DFT results

When gaseous RuO2Br (name: bromodioxoruthenium) is calculated with B2GP-PLYP-D3(BJ)//ωB97X-D3(BJ) (remark: not checked against measurements; a ground state's spin is unsure), the adiabatic IE is 10.09 eV. We ran rev-vdW-DF2 on the reaction Rh(EtCp)(cod)* + O* → Rh(cyclo[CH2CH2CHCHCH2CHCHCH])(EtCp)* + OH* on Rh(211) (cod: 1,5-cyclooctadiene) and found that its r(C···H) of the scissile bond in the transition structure is 1.43 Å, its transition-state H–O distance for the bond being formed is 1.18 Å, its imaginary frequency of the transition state (magnitude, rigid slab) is 1424 1/cm, its Bader charge on the adsorbate in the transition state (net) is -0.40 e and its zero-point energy correction to the forward activation energy is -0.05 eV. When HBr on an amorphous Al₂O₃ film surface with [OH] = 7.2 nm⁻² (coverage 0.90 per nm², reacted: split into Br (unbound) and H (on O), 1 Br-H bond opened) is calculated with HSE06-D3//r²SCAN+rVV10 (remark: not checked against measurements; one small patch, and a learned potential made the glass; the surface is metastable, as it has a lower form; other products may be lower), the reactive adsorption energy from the gas (negative if exothermic) is -1.53 eV. When the tin–thallium neutral-atom pair in isolation (lowest electronic state found, positive if the Tl end is positive) is calculated with scalar-relativistic r²SCAN, the dipole moment with the atoms 1.5 Å apart is 0.43 D, the dipole moment with the atoms 1.6 Å apart is 0.56 D, the dipole moment with the atoms 1.8 Å apart is 0.75 D, the dipole moment with the atoms 2 Å apart is 0.92 D, the dipole moment with the atoms 2.2 Å apart is 0.46 D and the dipole moment with the atoms 2.4 Å apart is 0.80 D.